Computed values

## Ti2OTe2 (I4/mmm, tetragonal)
r²SCAN+D4 results
mass per unit volume: 5.37 g/cc
formation energy with respect to competing phases: -24 meV/atom

## Hf4TiSn3O16 (P1)
DFT-HSE06 results
theoretical minimum direct energy gap: 4.83 eV

## La3Al (Pm-3m, cubic)
r²SCAN+rVV10 results
incompressibility: 41 GPa

## Sr6La2Al4O15 (Cmc21)
DFT-r2SCAN results
volume: 14.1 Å^3/atom

## La2NiZnP4 (I-42d)
DFT-r2SCAN results
formation energy: -1.02 eV per atom

## SrGe3Si4 (R-3m, rhombohedral), gap: HSE06
Meep, on r²SCAN results
two-pitch best-focus delta of the mask: 13.6 nm
contrast of the reticle's dense line/space pattern: 91.6 %

## Y2ThRu6 (C2/c, monoclinic)
DFT-r2SCAN results
min. plasma freq. over all directions: 2.57 eV
maximum directional plasma frequency ω_p,max: 2.70 eV
resistivity scaling figure of merit ρ_0 × λ: 18.3 10⁻¹⁶ Ω m²
product of bulk resistivity and mean free path along the most favourable axis: 16.1 10⁻¹⁶ Ω m²
resistivity–mean free path product along the least favorable axis: 20.4 10⁻¹⁶ Ω m²
electron group velocity at the Fermi surface: 2.40 10⁵ m/s

## TlPbCuSiO4 (P21/c, monoclinic), temperature: 300
Boltzmann equation in PET-MAD, on a structure that the potential relaxed and DFT didn't results
MLIP-BTE lattice thermal conductivity κ_L in the best-conducting direction at 300 K: 0.79 W/m-K
lattice thermal conductivity along the least conductive direction at 300 K (BTE, machine-learned potential): 0.33 W/m-K
κ_L anisotropy (max/min) at 300 K from the phonon BTE with an ML potential: 2.40
mode-averaged relative phonon linewidth ⟨Γ/ω⟩ (MLFF + BTE, 300 K): 5.00 %
κ_C/(κ_P + κ_C) at 300 K (phonon BTE, ML potential): 40.23 %
Γ_4ph/Γ_total of heat-carrying modes (300 K, BTE, ML potential): 18.3 %

## Ga3Rh5O12 (R3)
DFT-HSE06 results
theoretical minimum direct energy gap: 3.00 eV

## HgZnBe2Te4 (P-4m2, tetragonal)
HSE06 with spin-orbit coupling where it matters, over all directions results
m_e*: 0.31 mₑ

## Ta2W3Si10 (C2/m, monoclinic)
DFT-r2SCAN results
incompressibility: 217 GPa

## Ta2MoTcNi2B4 (Pmm2), spin-orbit: if heavy
Eliashberg theory (on r²SCAN's linear response, with PBEsol's spin-orbit correction) results
intrinsic coherence length ξ_0 (r²SCAN, SOC-corrected where applicable): 1057 nm
λ × mean-squared phonon energy from r2SCAN (SOC correction included, if any): 533 meV²

## Pb3SeS2 (I4/mmm, tetragonal)
DFT-r2SCAN results
theoretical band gap: 0.64 eV

## V3C2H (R-3m, rhombohedral), (01-15) face, terminated at a different atomic plane
DFT-PBEsol results
surface energy γ: 1.63 J/m2

## LiTaW3Si8N16 (R3m, rhombohedral)
DFT-r2SCAN results
volume: 10.8 Å^3/atom

## CsAg3S2 (P-3m1), temperature: 300
Boltzmann equation in r²SCAN results
average lattice thermal conductivity at 300 K from the Boltzmann transport equation with r2SCAN: 0.74 W/m-K
minimum over directions of the lattice thermal conductivity κ_l at 300 K from r2SCAN Boltzmann transport: 0.35 W/m-K
ratio of maximum to minimum directional lattice thermal conductivity at 300 K from the Boltzmann transport equation with the r2SCAN functional: 2.67
average phonon broadening relative to mode frequency at 300 K from the BTE with the r2SCAN functional: 4.59 %
ratio of coherence conductivity κ_c to total lattice thermal conductivity κ_L at 300 K (BTE with the r2SCAN functional): 14.29 %